Computed values

When an O atom (bonded to 3 In and 1 Ga; 3.91 Å from the defect) at an O vacancy holding one H (charge -1; as H on metal; the missing O was bonded to 3 In; nearest metals In at 1.6 Å, In at 2.1 Å, In at 2.2 Å, Ga at 2.9 Å and Ga at 3.5 Å) in melt-quenched amorphous InGaZnO4 (quench rate 3 K/ps) is calculated with r2SCAN meta-GGA (remark: not checked against measurements; a learned potential made the glass; metals trap two of the electrons, and in HSE06 such forms are almost never as stable as charge +1; without the cell's charged background, about 0.2 eV higher per unit of positive charge; with the core hole its sign may differ), the ΔE_B(O 1s, initial state) with respect to the pristine-film O average is 0.17 eV and the defect-induced initial-state shift in the O 1s binding energy of the same atom is -0.35 eV.